First-principles data

According to r2SCAN molecular dynamics, one impact of a neutral 25 eV H atom on reconstructed adsorbate-free β-Si3N4(0001) (at normal incidence, aim 0.1 Å from the highest Si, passing 0.10 Å from Si 0.6 Å beneath the top and 1.66 Å from N at the top, slab at T = 0 K, depths relative to the highest host atom (positive below, negative above)) (remark: the pseudopotentials make the closest collision's repulsion too low; one trajectory, not a mean) has a kinetic energy of the slab (at 0.1 fs) of 0.00 eV, a kinetic energy of the slab (at 1 fs) of 0.00 eV, a kinetic energy of the slab (at 1.9 fs) of 0.00 eV, a kinetic energy of the slab (at 2.9 fs) of 0.00 eV, a kinetic energy of the slab (at 4 fs) of 0.69 eV and a kinetic energy of the slab (at 4.6 fs) of 2.03 eV.
According to detailed balance with unit sticking on r2SCAN+rVV10//rev-vdW-DF2, Al(C2H5)2Cl adsorbed on Al/Cu-terminated θ-CuAl2 (101) slab (remark: the same calculation in rev-vdW-DF2 missed its lab check on binding energies) has a log10 of the desorption rate constant in s⁻¹ (200 °C) of -0.1, a log10 of the desorption rate constant in s⁻¹ (300 °C) of 2.9 and a log10 of the desorption rate constant in s⁻¹ (400 °C) of 5.0.
According to BEEF-vdW on rev-vdW-DF2 geometries, an ordered monolayer of the amine C18H39N (R-NH2 → RNH2*, R = octadecyl) on bare β-Mo2N(001) (surface density 3.69 molecules per nm², 2 in each cell) (remark: not checked against measurements; r2SCAN+rVV10's magnetism here may be an artefact; the uncoated surface has a lower, rebuilt form) has a reaction energy per molecule (from the uncoated surface and the gas, negative if favourable) of -1.82 eV.
According to DFT-r2SCAN, an La atom dissolved interstitially in amorphous Ru72B28 (inserted into the largest voids, then relaxed, average over sites) (remark: this method missed its lab check; a learned potential made the glass; some hops end in hardly any well; other atoms move most in some hops; single hops understate the barrier to diffusion) has a barrier of the easiest single hop of 2.68 eV.
According to DFT-HSE06, Mg on C's site next to Si on C's site in C (Fd-3m) (charge -1, spin 1/2, about Cs symmetry, nucleus: C with 4 C at 1.49 to 1.58 Å, 2.2 Å from the atom with the most spin, mean of 2 alike) has a principal ¹³C hyperfine value (smallest in size) of 36.4 MHz, a principal ¹³C hyperfine value (middle in size) of 36.6 MHz, a principal ¹³C hyperfine value (largest in size) of 41.3 MHz and a core-polarization part of the isotropic ¹³C hyperfine coupling of -0.11 MHz.
At the DFT-r2SCAN level, an O atom (bonded to 1 In and 2 Ga; 3.67 Å from the defect) at an O vacancy (charge +2; the missing O was bonded to 1 In and 2 Ga; nearest metals Ga at 2.2 Å, In at 2.2 Å, Ga at 2.8 Å, Zn at 3.0 Å and In at 3.1 Å) in In-Ga-Zn oxide (amorphous, 2:3:1 metal atomic ratio) (remark: such values missed their lab check; a learned potential made the glass) shows a quadrupole coupling C_Q of ¹⁷O of 5.49 MHz and a field-gradient asymmetry η of 0.39.
According to r2SCAN+rVV10, the band of the bend of GeH bonded to Ge and two Si (2 modes per cell) at the reacting site after the step GeH4(g) → GeH3* + H* (at two bonded surface atoms (bare Ge and bare Ge)) on otherwise H-terminated Si(110) (slab model with a cell area of 1.3 nm²) (remark: the product may have lower forms) has a harmonic wavenumber (intensity-weighted mean) of 576 cm-1 and a harmonic wavenumber with D in place of H of 412 cm-1.
According to DD-r2SCAN, a W atom occupying a Hf lattice site in HfO2 (Pca21) (M_tot = 1 μ_B at q = -5, M_tot = 0 μ_B at q = -6) (remark: one charge is never the lowest (negative U); the same atoms are lower as another defect; an unsure charge correction; such values missed their lab check) has a relaxation energy (charge -5, from the geometry of charge -6) of 1.18 eV, a Huang Rhys factor (charge -5, from the geometry of charge -6) of 58, an effective phonon energy (charge -5, along the -5/-6 configuration coordinate) of 16 meV, a relaxation energy (charge -6, from the geometry of charge -5) of 1.18 eV, a Huang Rhys factor (charge -6, from the geometry of charge -5) of 42 and an effective phonon energy (charge -6, along the -5/-6 configuration coordinate) of 23 meV.